First-principles data

optB86b-vdW run on MgHfPd2 [P63/mmc], Au substituting for Pd, 1 in 16 (remark: doubtful: it includes the strain energy of another functional's geometry) finished: substitution energy = 0.23 eV
PET-OMAD-S (machine-learned potential) run on KICl2 (potassium dichloroiodate) [P6_3/mmc], Ba_K center, 1 in 8 finished: substitution energy = -2.29 eV
optB88-vdW run on CaLaAgSi3 [Fmmm], As_Si center (site 1 of 2), 1 in 12 (remark: doubtful: it includes the strain energy of another functional's geometry) finished: substitution energy = -0.12 eV
MACE-MPA-0 (machine-learned potential) run on fergusonite lanthanum niobate, S_O center (site 2 of 2), 1 in 16 finished: substitution energy = 3.64 eV
PBEsol run on Ni3Bi2Se2 [I213], Te substituting for Se, 1 in 8 finished: substitution energy = 0.53 eV
HSE06 run on KLaIn2Cl6 [R3], S_Cl center (site 2 of 2), 1 in 18 (remark: doubtful: it includes the strain energy of another functional's geometry) finished: substitution energy = 2.11 eV
PBEsol run on RuRh5Al6 [Immm], Ge_Al center (next to 6 Rh and 2 Ru), 1 in 12 (remark: doubtful) finished: substitution energy = 1.37 eV
LDA run on BeCN2 [I-4m2], Ge_C center, 1 in 9 (remark: doubtful: it includes the strain energy of another functional's geometry) finished: substitution energy = 3.97 eV